Calculated properties

cyclo-C(CHCH)CHCHCHCH adsorbed on Ru(10-11) was studied in rev-vdW-DF2, where its shortest C–Ru bond length between adsorbate and surface equals 2.05 angstrom and its length of the longest C-C bond within the adsorbed species equals 1.48 angstrom.